DFT results

S at the Σ9 (221)[1-10] symmetric tilt grain boundary in fcc Cu, substituting for Cu, 1.3 solute atoms per nm² by r2SCAN => closest S-Cu approach 2.35 Å, Bader charge on the sulfur solute -0.80 e, GB expansion along the plane normal, referenced to the clean GB 0.02 Å